Task: estimate the detailed balance with unit sticking on r2SCAN+rVV10//rev-vdW-DF2 result for Rh(100) with adsorbed CH2CHCCH (remark: the same calculation in rev-vdW-DF2 missed its lab check on binding energies).
Answer: desorption rate constant at 200 °C, log10(k/s⁻¹) -30.1, desorption rate constant at 300 °C, log10(k/s⁻¹) -21.5 and desorption rate constant at 400 °C, log10(k/s⁻¹) -15.5

Task: estimate the detailed balance with unit sticking on optB88-vdW//rev-vdW-DF2 result for Al(MeCp)Cl2 adsorbed on Al-terminated D023-ZrAl3(110) (remark: the same calculation in rev-vdW-DF2 missed its lab check on binding energies).
Answer: desorption rate constant at 200 °C, log10(k/s⁻¹) -7.1, desorption rate constant at 300 °C, log10(k/s⁻¹) -2.8 and desorption rate constant at 400 °C, log10(k/s⁻¹) 0.2

Task: estimate the detailed balance with unit sticking on optB88-vdW//rev-vdW-DF2 result for adsorbed SiF2 on the Mo–Si-terminated t-MoSi2(110) surface (t = tetragonal) (remark: the same calculation in rev-vdW-DF2 missed its lab check on binding energies).
Answer: desorption rate constant at 200 °C, log10(k/s⁻¹) -4.9, desorption rate constant at 300 °C, log10(k/s⁻¹) -1.3 and desorption rate constant at 400 °C, log10(k/s⁻¹) 1.3

Task: estimate the detailed balance with unit sticking on rev-vdW-DF2 result for chlorine adatom on the aluminum-terminated NiAl(100) surface (remark: this method missed its lab check on binding energies).
Answer: desorption rate constant at 200 °C, log10(k/s⁻¹) -31.3, desorption rate constant at 300 °C, log10(k/s⁻¹) -23.4 and desorption rate constant at 400 °C, log10(k/s⁻¹) -17.8

Q: What does detailed balance with unit sticking on r2SCAN+rVV10//rev-vdW-DF2 give for Al(dmap)I2 adsorbed on Al/Cu-terminated θ-CuAl2(101) (dmap: 1-dimethylamino-2-propoxide) (remark: the same calculation in rev-vdW-DF2 missed its lab check on binding energies; some starts fell apart, so it may be short-lived)?
A: The desorption rate constant at 200 °C, log10(k/s⁻¹) is 1.0, the desorption rate constant at 300 °C, log10(k/s⁻¹) is 4.0 and the desorption rate constant at 400 °C, log10(k/s⁻¹) is 6.1.

Q: What does detailed balance with unit sticking on RPBE//rev-vdW-DF2 give for CH2CO adsorbed on Ni/Si-terminated NiSi(010) (axes b < a < c) (remark: the same calculation in rev-vdW-DF2 missed its lab check on binding energies)?
A: The desorption rate constant at 200 °C, log10(k/s⁻¹) is 1.7, the desorption rate constant at 300 °C, log10(k/s⁻¹) is 4.6 and the desorption rate constant at 400 °C, log10(k/s⁻¹) is 6.5.

Task: estimate the detailed balance with unit sticking on r2SCAN+rVV10//rev-vdW-DF2 result for Al(CH2CHCH2)Cl2 on the Al-terminated (10-11) surface of Ni2Al3 (remark: the same calculation in rev-vdW-DF2 missed its lab check on binding energies).
Answer: desorption rate constant at 200 °C, log10(k/s⁻¹) -11.3, desorption rate constant at 300 °C, log10(k/s⁻¹) -5.9 and desorption rate constant at 400 °C, log10(k/s⁻¹) -2.2

Q: What does detailed balance with unit sticking on r2SCAN+rVV10//rev-vdW-DF2 give for Al(C2H5)2F(ads) on RuAl(110) with Al/Ru termination (remark: the same calculation in rev-vdW-DF2 missed its lab check on binding energies; the slab's lower magnetic state isn't used)?
A: The desorption rate constant at 200 °C, log10(k/s⁻¹) is -5.7, the desorption rate constant at 300 °C, log10(k/s⁻¹) is -1.4 and the desorption rate constant at 400 °C, log10(k/s⁻¹) is 1.6.